compound	symmetry	case	theory	result
hcp Cd	-	pressurized to 2 GPa	PBEsol	change in volume -3.115 %
La3YAl4O12	Im-3m	at 3 GPa	PBEsol	lattice constant a 7.461 Å; density 6.440 g/cm³; mean distance to the nearest neighbour 2.019 Å; shortest distance from O to its first shell of neighbours 1.866 Å; longest distance from O to its first shell of neighbours 1.866 Å; change in volume -1.376 %